Computed values

We ran r2SCAN meta-GGA on Y3Au4Ga7 (C2/m) and found that its elastic constant (C46) is -8.6 GPa.
When GaInMg6 (C2/m) is calculated with r2SCAN meta-GGA, the elastic constant (C44) is 24.9 GPa, the elastic constant (C55) is 19.3 GPa, the elastic constant (C66) is 24.2 GPa, the elastic constant (C15) is -4.5 GPa, the elastic constant (C25) is 0.0 GPa and the elastic constant (C35) is 1.7 GPa.